Simulation summary

Compound  System  Theory  Remark  Result
extra O atom at an interstitial site near the amorphous HfO2/amorphous SiO2 interface  1.3 Å into amorphous HfO2 from interface 1, bonded to 3 Hf at charge +1 and to 1 Hf + 1 Si at charge -2  DFT-HSE06  one site in one model; a metastable level; includes a wider rearrangement of the stack; the defect moves or rebonds away from this site; not converged with the cell's size; its depth differs with its charge; this method missed its lab check  E_t − E_v (0/-1), a-HfO2 2.09 eV; separation between the amorphous HfO2 conduction-band edge and the 0/-1 trap level, E_C − E_t 3.47 eV; E_t − E_v (0/-1), a-SiO2 2.90 eV; separation between the amorphous SiO2 conduction-band edge and the 0/-1 trap level, E_C − E_t 4.57 eV
Al–EtCp bond-breaking step Al(CH3CH(CH2)CH3)2(EtCp)* → Al(CH3CH(CH2)CH3)2* + EtCp* on Al/Ru-terminated RuAl(110)  -  harmonic transition-state theory on RPBE//rev-vdW-DF2  -  log10 of the backward rate constant in site⁻¹ s⁻¹ at 300 °C and unit coverages 6.2; common logarithm of the reaction probability per molecule striking the surface from the gas at 300 °C -4.0
gas-phase ligand exchange Nb((CH3)3CN)(N(CH3)2)3 + Zn(C2H5)2 → Nb((CH3)3CN)(N(CH3)2)2(C2H5) + Zn(N(CH3)2)(C2H5)  -  PBE0-D3(BJ)//ωB97X-D3(BJ)  not checked against measurements  ΔH_r(T = 298 K) 61.2 kJ/mol
zircon (ZrSiO4)  H_i-Y_Zr complex, charge -1, spin 1/2, about C1 symmetry, nucleus: Zr with 8 O at 2.16 to 2.35 Å and 1 H at 2.55 Å, with the most spin  DD-PBE0 on HSE06 geometries  not checked against measurements; this charge is never the stable one  quadrupole interaction constant eQV_zz/h for zirconium-91 -49.1 MHz